{"formula": "Hf₃Zr₂TiAg₆", "sg": "Cmm2, orthorhombic", "xc": "MS-PBEl", "E_f [eV/atom]": -0.2}
{"formula": "Hf4NiPtSi6", "sg": "Fmm2", "xc": "WC", "remark": "doubtful: it includes the strain energy of another functional's geometry", "E_f [eV/atom]": -0.7}
{"formula": "K₂TlPO₄", "sg": "I-42m, tetragonal", "xc": "HSE06", "E_f [eV/atom]": -2.0}
{"formula": "RuRhTe₄", "sg": "P2₁/c, monoclinic", "xc": "r2SCAN", "E_f [eV/atom]": -0.4}